AgScRb2F6 (R-3, #148), neutral Sc-on-Ag antisite defect, 40 atoms per supercell | r2SCAN (remark: doubtful: the moment doesn't fit the electron count, so bands are partly filled on this k-mesh) | cell spin magnetic moment: 1.407 μ_B | max. atomic spin moment ms: 0.650 μ_B
CoC6N6H3 (P-31m, #162), neutral H monovacancy, 32-atom supercell, referenced to the pure elements | PBEsol | E_f: 3.83 eV
Mo3Zr3N4 (R32, #155), neutral N self-interstitial, 40-atom supercell, referenced to the pure elements | MS-PBEl (remark: doubtful: it includes the strain energy of another functional's geometry) | E_f: -0.40 eV
ordered Sn0.375Ge0.625 (Pmm2, #25), Bi at the Sn position (site 1 of 3), substituted fraction x = 1/12 | r²SCAN+D3(BJ) | substitution energy E_sub: 1.00 eV
NiCrP (Pnma, #62), (0 1 0) surface, 5.2 Å thick layer | HSE06 (remark: not the ground state) | electronic density of states near the Fermi level (within about 0.2 eV): 0.253 states/eV per atom | spin polarization P close to the Fermi level: 1.73 % | max. atomic spin moment ms: 3.426 μ_B
CdHgSSe (Pmn21), neutral S vacancy, 32-atom cell | HSE06 | calculated largest energy gap near the Fermi level: 1.557 eV | calculated electronic gap between occupied and empty levels: 1.557 eV
ordered LaIn0.5Ga0.5 (P4/mmm, #123), Sn at the Ga position, substituted fraction x = 1/8 | HSE06 | electronic density of states near the Fermi level (within about 0.4 eV): 0.415 states/eV per atom
GaZnTiZr (I-4m2, #119), (1 0 0) surface, 8.3 Å thick layer | LDA | electron work function: 3.59 eV
CoPtAl2 (P4/mmm) | BLYP | electronic density of states near the Fermi level (within about 0.4 eV): 0.478 states/eV per atom
Bi2O2Se (C2/c), (100) surface, 16.5 Å film | HSE06 | calculated direct band gap: 2.216 eV
AuLaSrSTe2 (Cmcm, #63) | SevenNet-l3i5 (machine-learned potential) | V/N: 29.9 Å³/atom
CsAg3Se2 (C2/m) | TASK | calculated direct band gap: 1.129 eV